Compound & Case & Method & Remark & Result \\
\hline
aqueous YF$_2$(H$_2$O)-OY(OH)$_2$(H$_2$O) + HCl reaction (Y–O cleavage, Y$_2$O$_3$ cluster model) & 3 extra explicit H2O, [preassociated etchant] = 1 M, via initial coordination of the entering group to the metal & PBE0-D3(BJ)/SMD//B3LYP-D4 & this method missed its lab check; includes the metal's uptake of water; the metal may hold too few waters; forms with a further bridge, which can be much lower, were left out & Gibbs free energy of the reactant complex relative to the separated reactants at 25 °C -118.5 kJ mol⁻¹; ΔG‡(TS1) vs. separated reactants (Y–Cl formation, 25 °C) -96.4 kJ mol⁻¹; Gibbs free energy of the intermediate (bond intact, new non-water ligand on the metal) relative to the separated reactants at 25 °C -106.4 kJ mol⁻¹; ΔG$_{PC}$ relative to isolated reactants (T = 25 °C) -84.2 kJ mol⁻¹ \\
Si–C bond hydrolysis of the low-k SiCOH model cluster Si(OH)$_2$F-CH$_3$ in liquid water & +3 explicit H2O, pure H2O, direct, no adduct & ωB97M-V/SMD//B3LYP-D4 & this method missed its lab check & Gibbs free energy of the reactant complex relative to the separated reactants at 25 °C 8.8 kJ mol⁻¹; Gibbs energy of the transition state relative to the separated reactants (Si-O forms, Si-C breaks and 3 H transfers, 25 °C) 185.7 kJ/mol; ΔG$_{PC}$ relative to isolated reactants (T = 25 °C) -75.0 kJ mol⁻¹ \\
Si–N bond cleavage in the silicon nitride cluster model Si(NHSiH$_3$)$_3$-NH$_2$ by F⁻ with NH$_4$⁺ in aqueous solution & 1 M pre-complexed etchant, +3 explicit H2O, associative route & ωB97M-V/C-PCM//B3LYP-D4 & this method missed its lab check & Gibbs free energy of the reactant complex relative to the separated reactants at 25 °C 30.8 kJ mol⁻¹; ΔG‡(TS1) vs. separated reactants (Si–F formation, 25 °C) 53.6 kJ mol⁻¹; ΔG(INT) vs. separated reactants (adduct, 25 °C) -12.4 kJ mol⁻¹; G(TS2) − G(separated reactants) for the Si–N bond-breaking step at 25 °C 4.9 kJ mol⁻¹; ΔG$_{PC}$ relative to isolated reactants (T = 25 °C) -22.3 kJ mol⁻¹ \\
aqueous cleavage of the Si-O bond of Si(OH)3-OAl(OH)3⁻ (a cluster model of a silicate of Al) by OH⁻ & 1 M etchant, 3 more waters treated explicitly, associative channel & r²SCAN-D4/SMD//B3LYP-D4 & this method missed its lab check; continuum solvation is poor at so high a charge; includes the metal's uptake of water; the metal may hold too few waters; forms with a further bridge, which can be much lower, were left out & Gibbs free energy of the reactant complex relative to the separated reactants at 25 °C -6.4 kJ mol⁻¹; ΔG‡(TS1) vs. separated reactants (Si–O formation, 25 °C) 53.6 kJ mol⁻¹; ΔG of the first intermediate (adduct) vs. separated reactants at 25 °C 41.2 kJ mol⁻¹; Gibbs energy ΔG of the 2nd intermediate (addition complex) relative to the infinitely separated reactants at 25 °C 66.9 kJ mol⁻¹; ΔG$_{PC}$ relative to isolated reactants (T = 25 °C) 9.4 kJ mol⁻¹ \\